First-principles data

C$_{14}$H$_{28}$N$_{2}$O$_{8}$ (P-1); r2SCAN+rVV10; V$_{zz}$ at the N nucleus -3.73 ×10²¹ V/m²; N-site field-gradient asymmetry parameter 0.22; absolute value of eQV_zz/h at the nitrogen nucleus 1.84 MHz; highest nuclear quadrupole resonance frequency of nitrogen 1.49 MHz
La$_{2}$Y$_{2}$Ag (I4/mmm); DFT-r2SCAN; V$_{zz}$ at the La nucleus -0.94 ×10²¹ V/m²; La-site field-gradient asymmetry parameter 0.00; absolute value of eQV_zz/h at the lanthanum nucleus 4.67 MHz; highest nuclear quadrupole resonance frequency of lanthanum 1.00 MHz; V$_{zz}$ at the Y nucleus 2.78 ×10²¹ V/m²; Y-site field-gradient asymmetry parameter 0.00
Rb$_{2}$LiCaCl$_{5}$ (Cmc2$_{1}$); r2SCAN+rVV10; V$_{zz}$ at the Li nucleus 0.139 ×10²¹ V/m²; Li-site field-gradient asymmetry parameter 0.45; absolute value of eQV_zz/h at the lithium nucleus 0.134 MHz; highest nuclear quadrupole resonance frequency of lithium 0.069 MHz; V$_{zz}$ at the Ca nucleus 1.77 ×10²¹ V/m²; Ca-site field-gradient asymmetry parameter 0.87
Mn$_{2}$Co$_{2}$Ni$_{2}$InAl (P-4m2); DFT-r2SCAN; V$_{zz}$ at the Al nucleus 0.16 ×10²¹ V/m²; Al-site field-gradient asymmetry parameter 0.00; absolute value of eQV_zz/h at the aluminum nucleus 0.573 MHz; highest nuclear quadrupole resonance frequency of aluminum 0.172 MHz
PuPO (Cmcm); DFT-r2SCAN; V$_{zz}$ at the P nucleus 9.23 ×10²¹ V/m²; P-site field-gradient asymmetry parameter 0.25; V$_{zz}$ at the O nucleus 0.44 ×10²¹ V/m²; O-site field-gradient asymmetry parameter 0.25; absolute value of eQV_zz/h at the oxygen nucleus 0.270 MHz; highest nuclear quadrupole resonance frequency of oxygen 0.080 MHz
VNiSb$_{2}$ (Pnma); DFT-r2SCAN; V$_{zz}$ at the V nucleus 1.44 ×10²¹ V/m²; V-site field-gradient asymmetry parameter 0.07; absolute value of eQV_zz/h at the vanadium nucleus 1.81 MHz; highest nuclear quadrupole resonance frequency of vanadium 0.387 MHz; V$_{zz}$ at the Ni nucleus 1.96 ×10²¹ V/m²; Ni-site field-gradient asymmetry parameter 0.81
Rb$_{2}$Li$_{2}$HfSe$_{4}$ (C2/m); r2SCAN+rVV10; V$_{zz}$ at the Rb nucleus -3.32 ×10²¹ V/m²; Rb-site field-gradient asymmetry parameter 0.23; absolute value of eQV_zz/h at the rubidium nucleus 10.7 MHz; highest nuclear quadrupole resonance frequency of rubidium 5.41 MHz; V$_{zz}$ at the Li nucleus -0.033 ×10²¹ V/m²; Li-site field-gradient asymmetry parameter 0.60
SrCd$_{3}$Ti$_{4}$O$_{12}$ (Im-3); DFT-r2SCAN; V$_{zz}$ at the Sr nucleus 0.00 ×10²¹ V/m²; V$_{zz}$ at the Cd nucleus 19.4 ×10²¹ V/m²; Cd-site field-gradient asymmetry parameter 0.03; V$_{zz}$ at the Ti nucleus -0.45 ×10²¹ V/m²; Ti-site field-gradient asymmetry parameter 0.00; absolute value of eQV_zz/h at the titanium nucleus 2.66 MHz
CdSnGeAsP (P1); DFT-r2SCAN; V$_{zz}$ at the Cd nucleus 10.1 ×10²¹ V/m²; Cd-site field-gradient asymmetry parameter 0.44; V$_{zz}$ at the Sn nucleus -15.2 ×10²¹ V/m²; Sn-site field-gradient asymmetry parameter 0.22; V$_{zz}$ at the Ge nucleus -10.1 ×10²¹ V/m²; Ge-site field-gradient asymmetry parameter 0.23
Ba$_{2}$PdAu$_{3}$ (Pmm2); DFT-r2SCAN; V$_{zz}$ at the Pd nucleus 8.37 ×10²¹ V/m²; Pd-site field-gradient asymmetry parameter 0.01; absolute value of eQV_zz/h at the palladium nucleus 134 MHz; highest nuclear quadrupole resonance frequency of palladium 40.1 MHz
Sc4SbAsSe2 (P2/m); DFT-r2SCAN; V$_{zz}$ at the Sb nucleus 1.12 ×10²¹ V/m²; Sb-site field-gradient asymmetry parameter 0.87; absolute value of eQV_zz/h at the antimony nucleus 14.7 MHz; highest nuclear quadrupole resonance frequency of antimony 3.97 MHz; V$_{zz}$ at the As nucleus 0.60 ×10²¹ V/m²; As-site field-gradient asymmetry parameter 0.29
La$_{4}$InSi$_{3}$ (Pmm2); DFT-r2SCAN; V$_{zz}$ at the In nucleus 7.97 ×10²¹ V/m²; In-site field-gradient asymmetry parameter 0.76; absolute value of eQV_zz/h at the indium nucleus 149 MHz; highest nuclear quadrupole resonance frequency of indium 23.6 MHz
Ba$_{2}$Au$_{3}$In$_{6}$ (P-62m); DFT-r2SCAN; V$_{zz}$ at the Ba nucleus -2.44 ×10²¹ V/m²; Ba-site field-gradient asymmetry parameter 0.00; absolute value of eQV_zz/h at the barium nucleus 13.9 MHz; highest nuclear quadrupole resonance frequency of barium 6.95 MHz
LaMgCu (C2/m); DFT-r2SCAN; V$_{zz}$ at the La nucleus 3.98 ×10²¹ V/m²; La-site field-gradient asymmetry parameter 0.69; absolute value of eQV_zz/h at the lanthanum nucleus 19.8 MHz; highest nuclear quadrupole resonance frequency of lanthanum 4.03 MHz; V$_{zz}$ at the Mg nucleus 0.71 ×10²¹ V/m²; Mg-site field-gradient asymmetry parameter 0.79
CaCd$_{2}$IrO$_{6}$ (P2$_{1}$/c); DFT-r2SCAN; V$_{zz}$ at the Ca nucleus 2.46 ×10²¹ V/m²; Ca-site field-gradient asymmetry parameter 0.86; absolute value of eQV_zz/h at the calcium nucleus 2.43 MHz; highest nuclear quadrupole resonance frequency of calcium 0.480 MHz; V$_{zz}$ at the Cd nucleus -8.99 ×10²¹ V/m²; Cd-site field-gradient asymmetry parameter 0.35
Hf$_{3}$ZnC$_{2}$ (P6$_{3}$/mmc); DFT-r2SCAN; V$_{zz}$ at the Zn nucleus -12.7 ×10²¹ V/m²; Zn-site field-gradient asymmetry parameter 0.00; absolute value of eQV_zz/h at the zinc nucleus 37.4 MHz; highest nuclear quadrupole resonance frequency of zinc 11.2 MHz; V$_{zz}$ at the C nucleus 0.37 ×10²¹ V/m²; C-site field-gradient asymmetry parameter 0.00
Sc6AsN2S3 (C2/m); DFT-r2SCAN; V$_{zz}$ at the As nucleus 1.11 ×10²¹ V/m²; As-site field-gradient asymmetry parameter 0.87; absolute value of eQV_zz/h at the arsenic nucleus 8.35 MHz; highest nuclear quadrupole resonance frequency of arsenic 4.67 MHz; V$_{zz}$ at the N nucleus -1.04 ×10²¹ V/m²; N-site field-gradient asymmetry parameter 0.43
Ca$_{2}$Au$_{4}$Zn$_{3}$Al (P-4m2); DFT-r2SCAN; V$_{zz}$ at the Ca nucleus 0.91 ×10²¹ V/m²; Ca-site field-gradient asymmetry parameter 0.10; absolute value of eQV_zz/h at the calcium nucleus 0.901 MHz; highest nuclear quadrupole resonance frequency of calcium 0.193 MHz; V$_{zz}$ at the Al nucleus -0.63 ×10²¹ V/m²; Al-site field-gradient asymmetry parameter 0.00
RbLiHg2Br6 (P1); r2SCAN+rVV10; V$_{zz}$ at the Rb nucleus 2.47 ×10²¹ V/m²; Rb-site field-gradient asymmetry parameter 0.61; absolute value of eQV_zz/h at the rubidium nucleus 7.99 MHz; highest nuclear quadrupole resonance frequency of rubidium 4.24 MHz; V$_{zz}$ at the Li nucleus 0.068 ×10²¹ V/m²; Li-site field-gradient asymmetry parameter 0.52
Na$_{5}$InO$_{4}$ (Pmmn); DFT-r2SCAN; V$_{zz}$ at the In nucleus 4.52 ×10²¹ V/m²; In-site field-gradient asymmetry parameter 0.59; absolute value of eQV_zz/h at the indium nucleus 84.3 MHz; highest nuclear quadrupole resonance frequency of indium 13.6 MHz
CsKLiCl$_{3}$ (Cmcm); r2SCAN+rVV10; V$_{zz}$ at the Cs nucleus -1.17 ×10²¹ V/m²; Cs-site field-gradient asymmetry parameter 0.81; absolute value of eQV_zz/h at the cesium nucleus 0.097 MHz; highest nuclear quadrupole resonance frequency of cesium 0.019 MHz; V$_{zz}$ at the K nucleus -1.21 ×10²¹ V/m²; K-site field-gradient asymmetry parameter 0.65
Li$_{3}$Tl$_{3}$MgCl$_{8}$ (R-3m); r2SCAN+rVV10; V$_{zz}$ at the Mg nucleus 0.21 ×10²¹ V/m²; Mg-site field-gradient asymmetry parameter 0.00; absolute value of eQV_zz/h at the magnesium nucleus 1.02 MHz; highest nuclear quadrupole resonance frequency of magnesium 0.305 MHz
CaZnSiO$_{4}$ (Cmcm); DFT-r2SCAN; V$_{zz}$ at the Ca nucleus 2.76 ×10²¹ V/m²; Ca-site field-gradient asymmetry parameter 0.73; absolute value of eQV_zz/h at the calcium nucleus 2.72 MHz; highest nuclear quadrupole resonance frequency of calcium 0.551 MHz; V$_{zz}$ at the Zn nucleus -7.66 ×10²¹ V/m²; Zn-site field-gradient asymmetry parameter 0.80
RhZn$_{2}$Al (I4/mmm); DFT-r2SCAN; V$_{zz}$ at the Rh nucleus -5.64 ×10²¹ V/m²; Rh-site field-gradient asymmetry parameter 0.00; V$_{zz}$ at the Zn nucleus -2.90 ×10²¹ V/m²; Zn-site field-gradient asymmetry parameter 0.00; absolute value of eQV_zz/h at the zinc nucleus 8.56 MHz; highest nuclear quadrupole resonance frequency of zinc 2.57 MHz